Simulation summary

compound & case & functional & remark & result \\
\hline
the reaction AlI3* → AlI2* + I* on Al-terminated Al3Ti(110) precovered with 3.6 CH3CH(CH3)O per nm² & 1.4 nm² cell & rev-vdW-DF2 & the saddle has no imaginary mode on a rigid slab; the layer rearranges into a higher form than its reference, and a lower one may exist & TS Al···I distance (bond cleavage) 3.04 Å; Bader charge on the adsorbate in the transition state (net) -0.93 e; ZPE correction to E$_{a}$,fwd 0.01 eV \\
AlHI$_{2}$* → AlHI* + I* step on Al-terminated D0₂₃-ZrAl$_{3}$(110) & - & rev-vdW-DF2 & - & TS Al···I distance (bond cleavage) 3.06 Å; imaginary frequency of the transition state (magnitude, rigid slab) 26 cm⁻¹; Bader charge on the adsorbate in the transition state (net) -1.22 e; ZPE correction to E$_{a}$,fwd 0.00 eV \\